[PBEsol] In2GaBTe6 (space group P-6m2): calculated band gap = 0.00 eV
[revPBE] Cs2ZnS2 (space group Ibam), on the lattice of Cs2MnS2: calculated smallest direct gap = 2.675 eV
[PET-OMat-S (machine-learned potential)] FeMn2Sn (space group Fm-3m): lowest optical phonon at the zone centre (negative if imaginary) = 181.8 cm⁻¹
[PBE] orthorhombic MnFeP (space group Pnma): lattice constant a = 5.785 Å, lattice constant b = 3.513 Å, lattice constant c = 6.627 Å